Simulation summary

compound & space group & functional & shortest Co–B distance [Å] & shortest Dy–B distance [Å] \\
\hline
DyCo12B6 & R-3m, No. 166 & DFT-r2SCAN & 2.01 & 3.00 \\